First-principles data

At the HSE06 hybrid DFT level, V_O + N near the interface of a-HfO2 on a-In3GaZn2O8 (0.0 Å into the a-HfO2 from interface 2) (remark: one site in one model; shallow levels aren't counted; includes a wider rearrangement of the stack) shows a stable charge state q at EF = EV (amorphous In3GaZn2O8) of 4 e and an equilibrium charge state at EF = EC in a-In3GaZn2O8 of -1 e.